First-principles data

TcRb3O4 (space group #121), +2% uniaxial strain along [100], other dimensions held; DFT-PBEsol (remark: doubtful); hole mass (harmonic mean over directions): 5.151 m_e
Na2AlH5 (space group P4/mmm), +1.2% biaxial strain in the (110) plane; AM05; hole mass (harmonic mean over directions): 0.930 m_e; energy relative to the unstrained cell: 0.557 meV/atom; mean in-plane stress, positive in tension: 0.588 GPa
Ga2Al2BP5 (space group R3m); DFT-PBEsol; hole mass (harmonic mean over directions): 0.268 m_e
C6H6BrN (space group P21/m), at 1.5 GPa; rVV10 (remark: doubtful); hole mass (harmonic mean over directions): 3.253 m_e
kyanite (Al2SiO5), -0.8% uniaxial strain along [100]; DFT-r2SCAN; hole mass (harmonic mean over directions): 2.445 m_e; energy relative to the unstrained cell: 0.753 meV/atom; uniaxial stress, positive in tension: -2.894 GPa
TiBaAs2O8 (space group #147); DFT-PBEsol (remark: doubtful); hole mass (harmonic mean over directions): 1.831 m_e
AlScLu2O6 (space group #12), -1.5% uniaxial strain along [010]; N12; hole mass (harmonic mean over directions): 1.185 m_e
spinel Ge3N4, -2.4% biaxial strain in the (110) plane, other dimensions held; mBJ; hole mass (harmonic mean over directions): 0.948 m_e; median energy of the optical transitions: 10.01 eV
Zn3Bi2S2Cl8 (space group C2/m); rev-vdW-DF2; hole mass (harmonic mean over directions): 1.510 m_e
AgC4P3 (space group #46); AK13 (remark: doubtful: the gap is so narrow that the bands may be inverted); hole mass (harmonic mean over directions): 0.435 m_e
SnPb2SrTe3S (space group #6); mTASK; hole mass (harmonic mean over directions): 0.159 m_e
GaB3NPAs2 (space group #8); DFT-PBEsol (remark: doubtful); hole mass (harmonic mean over directions): 0.279 m_e
Al5InSb6 (space group #6), +0.5% biaxial strain in the (001) plane; DFT-PBEsol; hole mass (harmonic mean over directions): 0.159 m_e; energy relative to the unstrained cell: 0.551 meV/atom; mean in-plane stress, positive in tension: 0.566 GPa
Sc5AgSe8 (space group I-4); BEEF-vdW; hole mass (harmonic mean over directions): 0.801 m_e
InCd2LiSe4 (space group #121), +1.5% biaxial strain in the (001) plane; vdW-DF; hole mass (harmonic mean over directions): 0.379 m_e
Mg8SeTe7 (space group Pmm2); DFT-r2SCAN; hole mass (harmonic mean over directions): 0.483 m_e; shear modulus (Hill average): 14.07 GPa; Young's modulus (Hill average): 37.63 GPa; Poisson's ratio (Hill average): 0.338; longitudinal speed of sound in a polycrystal: 3.940 km/s
MgCdSeTe (space group #31), on the lattice of HgMgSeTe; DFT (LDA); hole mass (harmonic mean over directions): 0.491 m_e
ordered MgP0.5As1.5 (space group #36); GAM (remark: doubtful); hole mass (harmonic mean over directions): 0.597 m_e
Ta2O5 (space group #2); DFT (LDA) (remark: doubtful); hole mass (harmonic mean over directions): 3.235 m_e
MgCd3S2Te2 (space group #25), -0.8% biaxial strain in the (100) plane; DFT-PBEsol; hole mass (harmonic mean over directions): 0.249 m_e; energy relative to the unstrained cell: 0.985 meV/atom; mean in-plane stress, positive in tension: -0.579 GPa
antipolar orthorhombic ZrO2, +4.5% shear strain between [010] and [001]; DFT-PBEsol; hole mass (harmonic mean over directions): 2.039 m_e; energy relative to the unstrained cell: 8.811 meV/atom; shear stress: 5.566 GPa
Hg2Cd2SeTe3 (space group #156); AK13; hole mass (harmonic mean over directions): 0.192 m_e
Ga5In2P7 (space group #160); AM05; hole mass (harmonic mean over directions): 0.269 m_e
HfSnO4 (space group P-3m1); DFT (LDA); hole mass (harmonic mean over directions): 3.418 m_e